Simulation summary

otherwise H-covered Si(001)-2×1, reaction Cl* + H* → HCl(g) (recombinative desorption; both atoms leave one Ge atom) with both atoms from the first of two neighbouring top atoms that aren't dimerised (GeH-Cl and GeH-H), 2.36 nm² cell | ωB97M-V//r²SCAN+rVV10 with a CCSD(T) cluster correction (remark: r2SCAN+rVV10 missed its lab check on barriers) | activation barrier 2.16 eV | reverse barrier (from the adsorbed products) 0.76 eV
non-crystalline AlN, reaction Al-N + NH3 → Al-NH2 + H-N of one molecule with one Al-N bond, at one 1.86 Å bond picked for a low transition state, with the attacked Al bonded to 4 N, and the leaving N to 4 Al at angles of 86°, 107° and 162° to the bond | rev-vdW-DF2 on r²SCAN+rVV10 geometries (remark: barely checked against measurements; a learned potential made the glass; other bonds change too; probably about 0.2 eV too low, to judge by coupled cluster on molecules; the search is unsure in glasses with a metal; includes the molecule's move from another atom, where it may react more easily; next to no barrier is left with zero-point energy; the attacked bond doesn't fully break) | activation barrier (from the molecule's lowest state beside the bond) 0.11 eV
β-Si3N4(0001) surface with OH and NH densities of 6.0 and 6.0 nm⁻², respectively, reaction N-H* + butanal → N-(butanal·H)*, 1.50 nm² cell | r²SCAN+rVV10 (remark: this method missed its lab check on barriers; a lower path may exist; the slab has a lower form) | activation barrier (from the adsorbed state) 2.28 eV | transition-state energy (relative to the separated reactants) 1.50 eV
bare Mo(110) slab, reaction C2H5S* → C2H4 + SH* at a full inhibitor layer of diethyl sulfide (bound by Et2S → C2H5S* + C2H5*; 2.6 per nm²), 1.54 nm² cell | optB88-vdW//r²SCAN+rVV10 (remark: r2SCAN+rVV10 missed its lab check on layers' densities and losses; a higher saddle may lie on the way; the reference surface relaxed to a lower form; the saddle may be that of another motion) | activation barrier 1.35 eV